First-principles data

| crystal | space group | case | functional | remark | result |
|---|---|---|---|---|---|
| a-Si₂N₂O with coverages of 1.7 nm⁻² for NH₂, 3.4 nm⁻² for OH and 3.4 nm⁻² for NH | - | etch step (*N)(*O)2SiF + HF(g) → (*N)(*O)SiF2 + *OH (HF breaking the Si-O back bond, with a neighbouring group of the surface as the proton's relay), at the Si that starts bonded to F at 1.59, O at 1.62, O at 1.62 and N at 1.70 Å, whose 1.62 Å bond breaks, 1.18 nm² cell | RPBE//r²SCAN+rVV10 | r2SCAN+rVV10 missed its lab check on barriers; its edge-sharing tetrahedra may be unusually reactive; one patch of a glass that a learned potential made; one site of one small amorphous model; the saddle may be that of another motion; the surface is metastable, as it has a lower form | activation energy from the adsorbed state 1.98 eV; energy of the transition state with respect to the infinitely separated reactants 1.49 eV; Ea,rev 1.47 eV |
| GaN(10-10), with one NH2 on each top Ga and one H on each top N | - | reaction N-H* + Ti(NMe2)4 → N-Ti(NMe2)3* + HNMe2 (first ligand exchange), 0.99 nm² cell | rev-vdW-DF2//r²SCAN+rVV10 | not checked against measurements; includes a rearrangement after desorption | E_des of the gas-phase product -0.22 eV |
| hexagonal niobium nitride (NbN) | P-6m2 | vacancy-mediated migration of Fe, on N's site, paired with a vacancy of N, rich limits set by the pure elements or spontaneous vacancies, ignoring other compounds | RPBE on r²SCAN geometries | the same calculation in r2SCAN missed its lab check; diffusion in real samples may be far faster | activation energy for diffusion including vacancy formation in the niobium-rich limit 2.98 eV; activation energy for diffusion including vacancy formation in the nitrogen-rich limit 4.89 eV |
| hydroxylated (101) face of α-cristobalite SiO₂ with 4.9 OH nm⁻² present as single silanols | - | band of the Ru-C stretch of CH bonded to two C and Ru (2 modes per cell) at the reacting site before the step O-Ru(EtCp)* + N2H4 → O-Ru(NHNH2)* + EtCpH (earlier: Ru(EtCp)(dmpd) binds at O-H and loses dmpd as Hdmpd; dmpd = 2,4-dimethylpentadienyl), 1.6 nm² cell | r²SCAN+rVV10 | such values missed their lab check in r2SCAN+rVV10; less sure, as it couples to atoms that were held | intensity-weighted mean harmonic frequency 445 1/cm; ω_harm (D in place of H) 417 1/cm |
| cubic tungsten mononitride (WN) | Pm-3m | one O atom captured by the W monovacancy, O next to 3 W, host N displaced off the lattice sites | r²SCAN+rVV10 on rescaled r²SCAN geometries | not checked against measurements; the lowest interstitial has a host atom off its site, which may take a high barrier to reach; in the undisturbed crystal it would dissolve less, bind to vacancies much more strongly and perhaps move faster | binding energy of interstitial oxygen to the vacancy excluding ZPE (positive for attraction) 2.37 eV; trapping energy of interstitial oxygen at the vacancy (positive if trapping is favourable, including r2SCAN zero-point energy) 2.36 eV |
| amorphous In-Ga oxide (In:Ga = 1:5) | - | O atom (bonded to 3 Ga at 1.88 to 1.94 Å), defect-free, quenched sample 7 | HSE06 on r²SCAN geometries | such values missed their lab check; a learned potential made the glass | nuclear quadrupole coupling constant C_Q of ¹⁷O 5.00 MHz |
| bare monoclinic HfO2(-111) | - | one impact of a neutral 25 eV C atom, incident along the normal, aimed at a point 0.1 Å from the highest Hf atom, on a line that passes 1.69 Å from O at the top and 0.10 Å from Hf 0.9 Å below the top, slab at 0 K | r²SCAN molecular dynamics | not checked against measurements; one trajectory, not a mean | count of broken slab bonds among the remaining atoms after relaxation 0.00 |
| amorphous InGaZnO4 with 6.9 OH per nm² | - | reaction O-WCl4* + H2O → O-WCl3(OH)* + HCl (co-reactant's ligand exchange; following O-H* + WCl5 → O-WCl4* + HCl; the grafted W is bonded to one O and one OH of the surface), 1.16 nm² cell | rev-vdW-DF2//r²SCAN+rVV10 | r2SCAN+rVV10 missed its lab check on barriers; a higher saddle may lie on the way; a lower path may exist; charge probably enters the slab's conduction band, so it's sensitive to the k-mesh and method; one patch of a glass that a learned potential made; other bonds change too; the barrier may be largely the molecule's release from another site; the reference surface relaxed to a lower form; the starting fragment isn't quite the equation's | max(Ej − Ei) over all states i and later states j of the reaction path, including the desorbed state 1.27 eV |
| La atom inserted into amorphous HfO₂ | - | Fermi level at mid-gap | PBEsol on r²SCAN geometries | not checked against measurements; a learned potential made the glass | stable charge state q 3 e |
| non-crystalline SiO₂ on the (001) plane of beta-phase Ga₂O₃ | - | O atom (bonded to 4 Ga at 1.87 to 2.09 Å; 3.3 Å into the β-Ga2O3 from the interface) in a stack | PBEsol ΔSCF on HSE06 geometries | atoms' shifts narrowly missed their lab check; one small model of the interface | ΔEB(O 1s) relative to the average inside β-Ga₂O₃ 0.36 eV; initial-state part of the O 1s shift (relative to the mean line inside the β-Ga2O3) 0.34 eV; final-state (screening) part of the O 1s shift (relative to the mean line inside the β-Ga2O3) 0.02 eV |
| baddeleyite (zirconia) | - | Ca_{Zr}-Ta_{Zr} complex, charge 0, spin 1/2, about C1 symmetry, nucleus: Zr with 7 O at 2.04 to 2.27 Å, 2.13 Å from the atom with the most spin | DD-PBE0 on HSE06 geometries | this charge is never the stable one; the isotropic part lacks core polarization | ⁹¹Zr anisotropic hyperfine coupling constant b (A∥ = a + 2b) 0.54 MHz |
| amorphous In-Ga-Zn-O (In:Ga:Zn = 5:1:6) | - | Zn atom (bonded to 4 O at 1.90 to 1.98 Å), defect-free, quenched sample 6 | DFT (r2SCAN) | such values missed their lab check; a learned potential made the glass | electric quadrupole interaction constant C_Q(⁶⁷Zn) 18.3 MHz; asymmetry parameter of the nuclear quadrupole interaction 0.70 |